Crystal & Space group & Case & Theory & Remark & Result \\
\hline
Pd2Si & P-62m & F_i, energetically preferred site, F with 1 neighboring Si, referenced to F2 gas & r²SCAN & not checked against measurements & solution energy without ZPE correction -1.31 eV; ZPE-corrected solution energy -1.29 eV \\
extra Al atom in phosphosilicate glass with one P to eight Si & - & charge state q = 0, lowest-energy site per supercell, averaged over supercells & PBEsol on r2SCAN geometries & not checked against measurements; the glass is a bond-switching model; charge or spin leaves the guest in some cells & incorporation energy with respect to bulk Al -0.99 eV; solution energy relative to a free Al atom -4.80 eV \\
Ti2AlC & P63/mmc & O trapped at a vacancy of Ti, 3-fold Ti-coordinated O, one Al transferred from the Al to the Ti sublattice, relative to the defect-free host, chemical potentials from gaseous O2 and pure Ti & r2SCAN+rVV10 on rescaled r2SCAN geometries & not checked against measurements & solution energy without ZPE correction -0.18 eV; ΔE_sol (with r2SCAN ZPE correction) -0.16 eV \\
CoAl & Pm-3m & C trapped at a vacancy of Co, C next to 1 Co and 4 Al, including the vacancy's formation, C taken from CH4 with release of H2, removed Co referred to the pure element & r²SCAN & not checked against measurements; run without spin, though r2SCAN would give the crystal moments & solution energy without ZPE correction 5.75 eV; ZPE-corrected solution energy 5.17 eV \\
B/P co-doped amorphous silica (3 B and 2 P per 14 Si, Si28B6P4O75 supercell) & - & one Xe atom, min.-energy site, 1 cell, d(center–nearest atom) = 2.97 Å in pristine glass, min. contact d(Xe···O) = 3.24 Å & PBE0-D3(BJ) on r2SCAN+rVV10 geometries & not checked against measurements; the glass is a bond-switching model & incorporation energy E_inc (free-gas reference, negative means bound) -0.27 eV \\
Ir & Fm-3m & N trapped at a vacancy, vacancy creation plus N insertion beside 3 Ir, NH3 dissociating to supply N and give off H2 & PBEsol on rescaled r2SCAN geometries & not checked against measurements & solution energy without ZPE correction 4.91 eV; ΔE_sol (with r2SCAN ZPE correction) 4.50 eV \\
organosilicate glass (SiCOH) with CH3/Si = 1/3 (Si30C10O55H30 model) & - & one NH3 molecule, min.-energy site, 1 cell, d(center–nearest atom) = 2.28 Å in pristine glass, min. contact d(N···Si) = 2.06 Å & r2SCAN+rVV10 & not checked against measurements; the glass is a bond-switching model & incorporation energy E_inc (free-gas reference, negative means bound) -0.54 eV; E_sol(with ZPE) − E_sol(without ZPE) 0.15 eV \\
TiAl & P4/mmm & P trapped at a vacancy of Ti, P next to 7 Ti and 5 Al, one Al atom moved from its own site to a site of Ti, including the vacancy's formation, P taken from P2 gas, removed Ti referred to the pure element & RPBE on rescaled r2SCAN geometries & not checked against measurements; run without spin, though r2SCAN would give the crystal moments & solution energy without ZPE correction -0.98 eV; ΔE_sol (with r2SCAN ZPE correction) -0.96 eV \\
hydrogenated amorphous silicon, with 10% H (modelled as H12Si108) & - & one Ne atom, at one cell's lowest site, centred 2.6 Å from the nearest atom of the undisturbed glass, closest contact Ne to H 2.62 Å & PBE0-D3(BJ) on r2SCAN+rVV10 geometries & not checked against measurements; a learned potential made the glass & incorporation energy E_inc (free-gas reference, negative means bound) -0.08 eV \\
fluorosilicate glass (SiOF) with 7% F (modelled as Si36F8O68) & - & one N2 molecule, at one cell's lowest site, centred 3.18 Å from the nearest atom of the undisturbed glass, closest contact N to O 3.00 Å & rev-vdW-DF2 on r2SCAN+rVV10 geometries & not checked against measurements; the glass is a bond-switching model & incorporation energy E_inc (free-gas reference, negative means bound) -0.26 eV \\
TiSi2 & Fddd & S trapped at a vacancy of Si, S coordinated by 5 Ti and 7 Si, vacancy formation energy included, S from H2S releasing H2, removed Si referenced to elemental Si & r²SCAN & not checked against measurements & solution energy without ZPE correction -0.02 eV; ZPE-corrected solution energy -0.11 eV \\
amorphous hydrogenated silicon-rich nitride (SiN:H) with 13 atomic percent hydrogen (simulation cell Si52N56H16) & - & one H2O molecule, min.-energy site, 1 cell, d(center–nearest atom) = 2.38 Å in pristine glass, min. contact d(H···N) = 2.06 Å & rev-vdW-DF2 on r2SCAN+rVV10 geometries & not checked against measurements; the glass is a bond-switching model; for the intact gas, which may also react with the glass & incorporation energy E_inc (free-gas reference, negative means bound) -0.43 eV \\
OsAl & Pm-3m & C trapped at a vacancy of Os, 2 Al and 3 Os around C, counting the energy to form the vacancy, diamond as the C source, removed Os placed in a pure Os reservoir & PBEsol on rescaled r2SCAN geometries & not checked against measurements & solution energy without ZPE correction 2.85 eV \\
a-GeS2 & - & one Ar atom, min.-energy site, 1 cell, d(center–nearest atom) = 3.58 Å in pristine glass, min. contact d(Ar···S) = 3.61 Å & r2SCAN on r2SCAN+rVV10 geometries & not checked against measurements; a learned potential made the glass & incorporation energy E_inc (free-gas reference, negative means bound) -0.08 eV \\
Mo & Im-3m & He_i, lowest-energy site, He coordinated by 4 Mo, relative to He gas & RPBE on rescaled r2SCAN geometries & not checked against measurements & solution energy without ZPE correction 5.48 eV; ΔE_sol (with r2SCAN ZPE correction) 5.57 eV \\
extra Ca atom in organosilicate glass (SiCOH) with one methyl group to three Si & - & q = +2, E_F = E_g/2 above the VBM, average of the lowest-energy sites of all cells & r²SCAN & not checked against measurements; the glass is a bond-switching model & incorporation energy with respect to bulk Ca -1.32 eV; solution energy relative to a free Ca atom -3.43 eV \\
Ni3Si & Pm-3m & N trapped at a vacancy of Si, N with 1 Si and 4 Ni neighbors, including Si vacancy formation, chemical potentials from gaseous N2 for N and the pure element for Si & RPBE on rescaled r2SCAN geometries & not checked against measurements & solution energy without ZPE correction 4.56 eV; ΔE_sol (with r2SCAN ZPE correction) 4.60 eV \\
atomic Mo incorporated interstitially in a-C:H ([H] = 36 at.%) & - & q = +2, E_F = E_g/2 above the VBM, average of the lowest-energy sites of all cells & PBEsol on r2SCAN geometries & not checked against measurements; the glass is a bond-switching model; charge or spin leaves the guest in some cells; this method may prefer other sites & incorporation energy with respect to bulk Mo 5.37 eV; solution energy relative to a free Mo atom -1.75 eV \\
amorphous hydrogenated silicon carbide (a-SiC:H) containing 42 at.% hydrogen (Si40C44H60 model) & - & one CH4 molecule, at the minimum-energy site of one simulation cell, centre 2.35 Å from the closest atom of the guest-free glass, closest contact H···H = 1.90 Å & r2SCAN on r2SCAN+rVV10 geometries & not checked against measurements; the glass is a bond-switching model & incorporation energy E_inc (free-gas reference, negative means bound) 0.15 eV \\
Cu & Fm-3m & O trapped at a vacancy, O next to 4 Cu, including the vacancy's formation, O taken from O2 gas & RPBE on rescaled r2SCAN geometries & not checked against measurements & solution energy without ZPE correction 0.62 eV; ΔE_sol (with r2SCAN ZPE correction) 0.63 eV \\
Ti & P63/mmc & O_i, energetically favored site, oxygen surrounded by 6 Ti, supplied by H2O decomposition giving off H2 & r²SCAN & this method missed its lab check on heats of solution & solution energy without ZPE correction -3.57 eV; ZPE-corrected solution energy -3.78 eV \\
Ga_i in a-SiCN:H ([H] = 21 at.%) & - & q = +2, E_F = E_g/2 above the VBM, average of the lowest-energy sites of all cells & r2SCAN+rVV10 on r2SCAN geometries & not checked against measurements; the glass is a bond-switching model; the guest binds to a flaw of the glass in some cells; the glass settled further in some cells & incorporation energy with respect to bulk Ga 1.39 eV; solution energy relative to a free Ga atom -1.64 eV \\
ordinary-density a-SiO2 constructed with a bond-switching algorithm & - & one Kr atom, min.-energy site, 1 cell, d(center–nearest atom) = 2.85 Å in pristine glass, min. contact d(Kr···O) = 3.00 Å & r2SCAN+rVV10 & not checked against measurements; the glass is a bond-switching model & incorporation energy E_inc (free-gas reference, negative means bound) -0.13 eV; E_sol(with ZPE) − E_sol(without ZPE) 0.01 eV \\
an extra Tl atom in amorphous SiO2 & - & charge +1, Fermi level at mid-gap, mean over cells' lowest sites & r2SCAN+rVV10 on r2SCAN geometries & not checked against measurements; a learned potential made the glass & incorporation energy with respect to bulk Tl -0.27 eV; solution energy relative to a free Tl atom -2.62 eV \\